Cd2ZnS2Se (space group #44), (010) slab, film 8.3 angstroms in thickness
functional: DFT (PBE)
E_surf: 0.33 J m⁻²

InGa2Se3 (space group #156), I_Se defect (site 4 of 6), 1 of 18 replaced
functional: PBE+D3
calculated largest Eg near the Fermi energy: 0.332 eV
calculated energy of the lowest unoccupied state relative to the highest occupied state: 0.000 eV

germanium disulfide-II, (110) slab, film 5.9 angstroms in thickness
functional: DFT (PBEsol)
electron affinity (EA): 4.64 eV

MoReS4 (space group #6), sheet, thickness of 4 layers
functional: r²SCAN+D3(BJ)-ATM
near-Fermi-level density of states (DOS, window half-width ≈ 0.2 eV): 0.502 states/eV per atom

scheelite-type zirconium silicate, (001) slab, film 5.2 angstroms in thickness
functional: DFT (PBEsol)
E_surf: 1.06 J m⁻²

ZrCo3B2 (space group #191)
functional: AM05
near-Fermi-level density of states (DOS, window half-width ≈ 0.4 eV): 0.567 states/eV per atom

PdPtPb8 (space group #21)
functional: DFT (PBEsol)
mean atomic volume: 26.9 Å³ per atom

TaSTe (space group #119), (001) slab, film 5.2 angstroms in thickness
functional: PET-OMAD-S (machine-learned potential)
remark: doubtful
E_surf: 0.50 J m⁻²

magnesium boron nitride (space group #194), Si_B defect, 1 of 8 replaced
functional: AM05
remark: doubtful: the moment doesn't fit the electron count, so bands are partly filled on this k-mesh
total magnetic moment per cell: 0.779 μ_B
highest spin magnetic moment among all atomic sites: 0.108 μ_B

niobium diantimonide (space group #12), (010) slab, film 7.2 angstroms in thickness
functional: DFT (PBEsol)
E_surf: 1.45 J m⁻²

HfZrSeO5, sheet
functional: HSEsol
calculated band gap: 1.63 eV

monoclinic NaOH (space group P21/m)
functional: r2SCAN meta-GGA
a: 3.382 angstrom
b-axis lattice constant: 3.371 angstrom
c lattice constant: 5.743 angstrom
ρ_calc: 2.115 g cm⁻³
mean nearest-neighbor separation: 1.403 angstrom
conventional unit cell angle β: 106.4 degrees
experimental value: NaOH (Cmcm): density = 2.03 g/cm³

V5S4 (space group #87)
functional: r2SCAN meta-GGA
near-Fermi-level density of states (DOS, window half-width ≈ 0.4 eV): 0.594 states/eV per atom

Janus SnSSe (space group P3m1), sheet, 1 layer
functional: PBEsol+D3
remark: doubtful
ionization energy: 5.96 eV

Fe3Co2Pt (space group P4/mmm), (110) surface, 3.9 Å film
functional: r2SCAN meta-GGA
near-Fermi-level density of states (DOS, window half-width ≈ 0.2 eV): 0.615 states/eV per atom
spin polarization near the Fermi level: -42.37 %
highest spin magnetic moment among all atomic sites: 3.206 μ_B

1T-NiTe2 (space group P-3m1), (10-10) surface, 13.3 Å film
functional: r²SCAN+rVV10
near-Fermi-level density of states (DOS, window half-width ≈ 0.2 eV): 0.494 states/eV per atom

BaTe2S (space group #113)
functional: DFT (PBEsol)
ρ_calc: 5.608 g cm⁻³
mean nearest-neighbor separation: 2.728 angstrom
a: 7.471 angstrom
c lattice constant: 4.505 angstrom
average distance from Te to its 2 nearest neighbors: 2.976 angstrom
average distance from S to its 2 nearest neighbors: 2.477 angstrom

W5Mo (space group #65), (010) slab, film 4.5 angstroms in thickness
functional: DFT-LDA
remark: doubtful
near-Fermi-level density of states (DOS, window half-width ≈ 0.2 eV): 1.026 states/eV per atom

ferroelectric orthorhombic zirconia, (100) slab, film 7.9 angstroms in thickness
functional: DFT (PBEsol)
mean nearest-neighbor separation: 2.019 angstrom
extent of the slab's atomic coordinates along the surface normal: 7.161 angstrom
minimum interatomic distance: 2.013 angstrom

MgCdCl4 (space group C2/m), sheet, 2 layers
functional: PBE+D3(BJ)
mean nearest-neighbor separation: 2.540 angstrom
geometric thickness (center to center of the outermost atoms): 8.776 angstrom
mean layer spacing: 5.895 angstrom

Ta2NbC2Si (space group I4mm), (110) surface, 4.4 Å film
functional: r²SCAN+rVV10
remark: doubtful: it includes the strain energy of another functional's geometry
E_surf: 2.06 J m⁻²

PtPdCo2Si2Ge2 (space group #6)
functional: DFT (PBE)
calculated band gap: 0.00 eV

YInAlN3 (space group #156), neutral V_Al defect, 24-atom supercell
functional: r2SCAN meta-GGA
calculated largest Eg near the Fermi energy: 1.071 eV
calculated energy of the lowest unoccupied state relative to the highest occupied state: 0.000 eV

NbTaSi2 (space group #38), (010) slab, film 4.9 angstroms in thickness
functional: DFT (PBE)
mean nearest-neighbor separation: 2.589 angstrom
extent of the slab's atomic coordinates along the surface normal: 3.275 angstrom
minimum interatomic distance: 2.566 angstrom